DFT results

Calculations on glassy Ni20Ta80 with r²SCAN (remark: a learned potential made the glass; some cells are partly ordered; not converged) yield a thermopower at 300 K of 3.0 μV/K.

With r²SCAN, we obtain for amorphous W50B38Nb12 (remark: a learned potential made the glass; not converged) a thermopower at 300 K of 0.1 μV/K.

Calculations on amorphous Cu66Si34 with r²SCAN (remark: a learned potential made the glass; some cells are partly ordered; not converged) yield a thermopower at 300 K of 0.3 μV/K.

With r²SCAN, we obtain for glassy Ti64B30W6 (remark: a learned potential made the glass; not converged) a thermopower at 300 K of 0.9 μV/K.

With r²SCAN, we obtain for glassy Al25C25Cr50 (remark: a learned potential made the glass; not converged) a thermopower at 300 K of -0.2 μV/K.

With r²SCAN, we obtain for glassy Ni44Ti27Al19P10 (remark: a learned potential made the glass; some cells are partly ordered; not converged) a thermopower at 300 K of 2.1 μV/K.

With r²SCAN, we obtain for glassy Ni44P25Pt16Au15 (remark: a learned potential made the glass; not converged) a thermopower at 300 K of -1.4 μV/K.

With r²SCAN, we obtain for glassy Zr54Nb46 (remark: a learned potential made the glass; some cells are partly ordered; not converged) a thermopower at 300 K of 4.4 μV/K.